Calculated properties

| formula | symmetry | case | theory | remark | result |
|---|---|---|---|---|---|
| Sr2TiCrO6 | Fm-3m | neutral O vacancy, 40-atom cell | GGA-PBEsol | - | electronic density of states near the Fermi level (within about 0.4 eV) 0.255 states/eV per atom; spin polarisation of the electronic states near the Fermi level 98.11 %; M_tot per cell 10 Bohr magnetons; largest on-site spin moment 1.966 Bohr magnetons |
| intermetallic Ca3LaSn12 | P4/mmm, #123 | neutral La on the Ca site (site 1 of 2), supercell of 32 atoms | r²SCAN | - | electronic density of states near the Fermi level (within about 0.4 eV) 0.441 states/eV per atom |
| Pt3ZrTeSe7 | P3m1 | P substituting for Se (site 7 of 7), 1 in 21 | r2SCAN+D3(BJ)+SOC | doubtful: the average over energy may be far from the value at the Fermi level itself, and can even change the other way | electronic density of states near the Fermi level (within about 0.4 eV) 0.172 states/eV per atom |
| zirconium tantalum germanide (Zr3Ta2Ge3) | P63/mcm, #193 | Y replacing Zr, 1 out of 12 | GGA-PBEsol | - | electronic density of states near the Fermi level (within about 0.4 eV) 0.552 states/eV per atom |
| hafnium tantalum tungsten silicide (HfTaW2Si2) | Fmm2, #42 | Ti replacing W, x_Ti = 25% | r2SCAN+SOC | - | electronic density of states near the Fermi level (within about 0.4 eV) 0.568 states/eV per atom |
| AgSO4 | P-1, #2 | - | GGA-PBEsol | - | electronic density of states near the Fermi level (within about 0.4 eV) 0.314 states/eV per atom |
| intermetallic LaAu2AgAl2 | P-3m1, #164 | neutral Au on the Al site, supercell of 24 atoms | HSE12 | - | electronic density of states near the Fermi level (within about 0.4 eV) 0.363 states/eV per atom |
| intermetallic Y2Au3Zn4Al | C222, #21 | Hg replacing Au (8-fold site), 1 out of 9 | GGA-PBEsol | - | electronic density of states near the Fermi level (within about 0.4 eV) 0.453 states/eV per atom |
| intermetallic RhPt8 | I4/mmm, #139 | Al replacing Pt (next to 11 Pt and 1 Rh), 1 out of 24 | BEEF-vdW | - | electronic density of states near the Fermi level (within about 0.4 eV) 1.462 states/eV per atom |
| protactinium phosphide (PaP2) | P4/nmm, #129 | neutral vacant P site (8-fold site), supercell of 24 atoms | LDA+SOC | - | electronic density of states near the Fermi level (within about 0.4 eV) 1.019 states/eV per atom |
| PtIn2 | Fm-3m | Re substituting for In, 1 in 16 | HSEsol | - | electronic density of states near the Fermi level (within about 0.4 eV) 0.402 states/eV per atom |
| L11 PtCu | R-3m | Sn substituting for Pt, 6.25% Sn | r2SCAN+SOC | - | electronic density of states near the Fermi level (within about 0.4 eV) 0.462 states/eV per atom |
| Ca2Pt4AuSn3 | P-4m2 | - | r2SCAN+rVV10 | - | electronic density of states near the Fermi level (within about 0.4 eV) 0.401 states/eV per atom |
| Sr2CuO2Cl2 | I4/mmm | I substituting for Cl, 1 in 10 | r²SCAN | - | electronic density of states near the Fermi level (within about 0.4 eV) 0.125 states/eV per atom |
| intermetallic MoCu2Al6 | P-3m1, #164 | neutral Mo on the Al site (4-fold site), supercell of 36 atoms | GGA-PBEsol | doubtful: the cell's symmetry or starting geometry may have kept it from a lower structure | electronic density of states near the Fermi level (within about 0.4 eV) 0.467 states/eV per atom |
| magnesium yttrium carbide (MgY3C) | Pm-3m, #221 | neutral vacant Mg site, supercell of 40 atoms | r2SCAN+SOC | - | electronic density of states near the Fermi level (within about 0.4 eV) 0.833 states/eV per atom |
| magnesium nickel oxide (MgNi2O4) | I41/amd, #141 | - | GGA-PBEsol | - | electronic density of states near the Fermi level (within about 0.4 eV) 0.505 states/eV per atom; spin polarisation of the electronic states near the Fermi level 89.50 %; largest on-site spin moment 0.766 Bohr magnetons |
| Sc2GeSe4 | R3m | neutral Sc vacancy (site 1 of 2), 28-atom cell | rVV10 | - | electronic density of states near the Fermi level (within about 0.4 eV) 0.309 states/eV per atom |
| Sc5SbTe5 | P-1, #2 | neutral vacant Sc site (site 3 of 3), supercell of 33 atoms | GGA-PBEsol | - | electronic density of states near the Fermi level (within about 0.4 eV) 0.308 states/eV per atom |
| Ir2CuZn5 | I4/mmm | - | TM | doubtful | electronic density of states near the Fermi level (within about 0.4 eV) 0.346 states/eV per atom |
| barium zinc antimonide (BaZn2Sb2) | I4/mmm, #139 | - | HISS | - | electronic density of states near the Fermi level (within about 0.4 eV) 0.066 states/eV per atom |
| sodium rhodium fluoride (Na2RhF6) | P-31m, #162 | neutral F self-interstitial, supercell of 27 atoms | GGA-PBEsol | - | electronic density of states near the Fermi level (within about 0.4 eV) 0.510 states/eV per atom; spin polarisation of the electronic states near the Fermi level -66.26 %; M_tot per cell 4 Bohr magnetons; largest on-site spin moment 0.653 Bohr magnetons |
| FeB2O4 | C2/c, #15 | neutral vacant O site (4-fold site), supercell of 28 atoms | GGA-PBEsol | not the ground state | electronic density of states near the Fermi level (within about 0.4 eV) 0.164 states/eV per atom; spin polarisation of the electronic states near the Fermi level -92.32 %; M_tot per cell 14 Bohr magnetons; largest on-site spin moment 3.371 Bohr magnetons |
| SrCo2Ga3 | Cmcm | Ni substituting for Co, 1 in 8 | WC | - | electronic density of states near the Fermi level (within about 0.4 eV) 0.695 states/eV per atom |